DFT results

When the aqueous reaction of water with the SiO₂ model cluster Si(OH)₂F-OSiH₃ that breaks the Si–O bond (cluster-continuum, 1 added explicit waters, pure H2O, addition–elimination via an adduct) is calculated with ωB97M-V/C-PCM//B3LYP-D4 (remark: this method missed its lab check; a structure keeps a stray imaginary mode), the Gibbs energy of the second intermediate relative to the separated reactants (adduct, 25 °C) is 54.3 kJ/mol. When the aqueous etching reaction in which HF acts with H₃PO₄ to split the Si–N bond of Si(NHSiH₃)₂(OH)-NHSiH₃ (a model cluster for Si3N4) (extra explicit H2O: 3, etchant: 1 mol/L, preassociated, mechanism: associative) is calculated with ωB97M-V/C-PCM//B3LYP-D4 (remark: this method missed its lab check), the Gibbs energy of the second intermediate relative to the separated reactants (adduct, 25 °C) is 11.9 kJ/mol. When the Si–N bond-breaking reaction between H₃PO₄ and Si(NHSiH₃)(NH₂)₂-NH₂ (silicon nitride in the cluster approximation) under aqueous conditions (1 M etchant, 3 more waters treated explicitly, associative channel) is calculated with r2SCAN-D4/SMD//B3LYP-D4 (remark: this method missed its lab check), the Gibbs energy of the second intermediate relative to the separated reactants (adduct, 25 °C) is -32.3 kJ/mol. When the arsenic-doped silicon cluster model Si(OH)₃–AsH₂ undergoing Si–As bond cleavage by HF₂⁻ (aq) (1 M etchant, 3 more waters treated explicitly, associative channel) is calculated with PBE0-D3(BJ)/SMD//B3LYP-D4 (remark: this method missed its lab check), the Gibbs energy of the second intermediate relative to the separated reactants (with the bond broken and a new group on the center, 25 °C) is 8.4 kJ/mol and the Gibbs energy of the third transition state relative to the separated reactants (H transfer, 25 °C) is 8.7 kJ/mol. When the H₃PO₄-aided aqueous reaction of water with the SiO₂ model cluster Si(OSiH₃)₂F-OSiH₃ that breaks the Si–O bond (1 M etchant, 3 more waters treated explicitly, associative channel) is calculated with ωB97M-V/C-PCM//B3LYP-D4 (remark: this method missed its lab check), the Gibbs energy of the second intermediate relative to the separated reactants (adduct, 25 °C) is 54.5 kJ/mol.